formula & space group & system & theory & remark & result \\
\hline
SnGe & No. 160 & neutral Ge vacancy defect ($\mathrm{Vac_{Ge}}$) (site 3 of 7), Ge-rich limit, 42-atom supercell & HSE06 & doubtful: it includes the strain energy of another functional's geometry & ΔE$_f$ 2.12 eV \\
W$_2$ZrO$_8$ & No. 164 & - & rVV10 & doubtful: the cell is unstable against strain in DFT & C11 85.49 GPa; C12 105.6 GPa; C13 25.92 GPa; C33 12.24 GPa; C44 -7.74 GPa \\
Cr2NiB2 & P4/mbm & C substituting for B, 1 in 16 & r2SCAN-L & doubtful: it includes the strain energy of another functional's geometry & substitution energy 1.31 eV \\
Ti$_5$As$_2$S & No. 55 & Se substitutional on S ($\mathrm{Se_{S}}$), on 1 of 4 sublattice sites & MACE-MPA-0 (machine-learned potential) & - & substitution energy 1.20 eV \\
RuSr$_2$NaO$_6$ & No. 14 & neutral Na on the Ru site ($\mathrm{Na_{Ru}}$), 40-atom cell, chemical potentials of the pure elements & PET-OMat-S (machine-learned potential) & - & ΔE$_f$ 8.04 eV \\
Ga$_3$InNi$_4$La$_2$ & No. 115 & neutral La on the Ga site ($\mathrm{La_{Ga}}$) (4-fold site), 30-atom cell, chemical potentials of the pure elements & HSE06 & doubtful: it includes the strain energy of another functional's geometry & ΔE$_f$ 1.16 eV \\
IrMoZrHf & No. 216 & neutral Mo on the Hf site ($\mathrm{Mo_{Hf}}$), simulation box of 32 atoms & r2SCAN & - & mean radial displacement of the defect's first coordination shell (positive outward) -0.058 Å; greatest distance moved by any host atom 0.122 Å \\
In$_2$SeS & - & neutral In vacancy defect ($\mathrm{Vac_{In}}$) (next to 1 In, 2 S and 1 Se) in a sheet, 32-atom cell, chemical potentials of the pure elements & WC & doubtful: it includes the strain energy of another functional's geometry & ΔE$_f$ 2.70 eV \\